Computed values

Si5C3 (P-43m)
functional: optB88-vdW
calculated band gap: 0.00 eV

orthorhombic Zr3ScSi4 (Imm2), (100) face, t_film = 7.6 Å
functional: LDA
work function: 3.80 eV